At the PET-OMAD-S (machine-learned potential) level, Al3In3P2N3Sb (space group Pmm2, No. 25) shows a bulk modulus of 96 GPa.

According to MACE-MPA-0 (machine-learned potential), BaSr2Sc4O9 (space group R-3m) has a bulk modulus of 120 GPa.

According to PBEsol, Cs2AgAuS2 (space group P-6m2, No. 187) has a bulk modulus of 39 GPa.

According to SevenNet-0 (machine-learned potential), Li2YScSe4 (space group P2/m, No. 10) has a bulk modulus of 45 GPa.

According to PBEsol, Ga4NP2As (space group Pm, No. 6) has a bulk modulus of 92 GPa.

According to HSE06, KRb5Cu2Br4 (space group C2/m, No. 12) has a bulk modulus of 10 GPa.

According to r2SCAN, Sc4NiPd2Zn (space group R-3m) has a bulk modulus of 109 GPa.

At the PBEsol level, YPtSn (space group F-43m, No. 216) shows a bulk modulus of 104 GPa.